Calculations on amorphous InGaZnO4 with r2SCAN (remark: a learned potential made the glass) yield a share of O atoms that are 2-coordinate of 0 %, a share of O atoms that are 3-coordinate of 48 %, a share of O atoms that are 4-coordinate of 51 % and a share of O atoms that are 5-coordinate of 1 %.

Calculations on a substitutional C impurity at the Al site in alpha-Al2O3 (space group R-3c, rhombohedral) with DD-RSH-CAM (remark: the host's gap may be too wide; this method missed its lab check) yield a (0/+1) level relative to the valence band maximum of 6.19 eV, a (0/+1) level's depth below the conduction band minimum of 3.79 eV, a (−2/0) level relative to the valence band maximum of 6.85 eV and a (−2/0) level's depth below the conduction band minimum of 3.13 eV.

With r2SCAN, we obtain for a Zn atom (bonded to 4 O; 3.56 Å from the defect) at an O vacancy (charge 0; the missing O was bonded to 3 Ga; nearest metals Ga at 1.5 Å, Ga at 1.9 Å, Ga at 2.5 Å, Ga at 3.1 Å and Ga at 3.5 Å) in a-Ga-Zn-O (cation ratio Ga:Zn = 5:1) (remark: not checked against measurements; a learned potential made the glass; with the core hole its sign may differ) an initial-state ΔBE(Zn 1s) vs. the Zn mean in the defect-free film of 0.25 eV and an initial-state contribution to the Zn 1s binding energy shift, referenced to the same atom with no defect present of -0.14 eV.

With a collision-limit estimate on r²SCAN-D4//PBE0-D3(BJ), we obtain for the gas-phase reaction Zr(MeCp)(OtBu)3 → Zr(MeCp)(OtBu)2 + OtBu (remark: not checked against measurements) a log10 of the upper limit to the high-pressure-limit rate constant (s⁻¹) at 200 °C of -27.6, a log10 of the upper limit to the high-pressure-limit rate constant (s⁻¹) at 300 °C of -19.2 and a log10 of the upper limit to the high-pressure-limit rate constant (s⁻¹) at 400 °C of -13.3.